{"compound": "Rh5Sn3", "space_group": "Cmmm", "system": "-1.2% biaxial strain in the (001) plane", "method": "GGA-PBEsol", "average volume per atom [Å³/atom]": 15.6}
{"compound": "Ta2W2Co", "space_group": "I4/mmm", "method": "HSE06 hybrid DFT", "remark": "not the ground state", "net magnetization [Bohr magnetons per atom]": 0.36}
{"compound": "TiNb6C2N5", "space_group": "Imm2", "method": "GGA-PBEsol", "average volume per atom [Å³/atom]": 10.5}
{"compound": "PdCu8", "space_group": "I4/mmm", "system": "-1.2% uniaxial strain along [001]", "method": "DFT-LDA", "remark": "doubtful: the k-mesh, or the interpolation on it, may be too coarse", "DOS near EF (about ±0.2 eV) [states/eV per atom]": 0.296}
{"compound": "Ba4Ga", "space_group": "I4/m", "method": "GGA-PBEsol", "DOS near EF (about ±0.2 eV) [states/eV per atom]": 0.908, "arithmetic mean of the Voigt and Reuss shear moduli [GPa]": 8.12, "Hill-averaged Young's modulus [GPa]": 20.02, "single-crystal elastic constant C11 [GPa]": 17.28, "single-crystal elastic constant C12 [GPa]": 9.60, "single-crystal elastic constant C13 [GPa]": 6.95}
{"compound": "KLiTeBr4Cl2", "space_group": "C2", "method": "GGA-PBEsol", "remark": "without LO-TO splitting", "highest optical phonon frequency at Γ [cm-1]": 285}
{"compound": "LaCrSe3", "space_group": "R-3", "method": "r2SCAN meta-GGA", "crystal density [g/cm³]": 6.046, "mean distance to the closest neighbouring atom [Å]": 2.620, "unit-cell edge length a [Å]": 7.185, "c lattice constant [Å]": 15.77, "average nearest-neighbor distance at the 2-coordinate Se site [Å]": 2.537}
{"compound": "AgPtCuAl5", "space_group": "P4mm", "system": "+1.5% uniaxial strain along [001]", "method": "GGA-PBEsol", "average volume per atom [Å³/atom]": 15.1}
{"compound": "MgHf4Co5", "space_group": "P4/mmm", "method": "MACE-MPA-0 (machine-learned potential)", "arithmetic mean of the Voigt and Reuss shear moduli [GPa]": 57.33, "Hill-averaged Young's modulus [GPa]": 148.9, "single-crystal elastic constant C11 [GPa]": 203.7, "single-crystal elastic constant C12 [GPa]": 88.04, "single-crystal elastic constant C13 [GPa]": 83.41, "single-crystal elastic constant C33 [GPa]": 195.4}
{"compound": "Ti2CoCu", "space_group": "P4/mmm", "system": "on the lattice of Ti2CoAu", "method": "r2SCAN meta-GGA", "remark": "doubtful", "mean distance to the closest neighbouring atom [Å]": 2.684, "average nearest-neighbor distance at the 12-coordinate Cu site [Å]": 2.841}
{"compound": "BaSrAl4S8", "space_group": "C222", "system": "+1% biaxial strain in the (100) plane", "method": "GGA-PBEsol", "strain energy [meV per atom]": 1.126, "average in-plane normal stress (+ tensile, − compressive) [GPa]": 0.725}
{"compound": "RaMoF6", "space_group": "R-3m", "method": "HSE06 hybrid DFT", "net magnetization [Bohr magnetons per atom]": 0.25}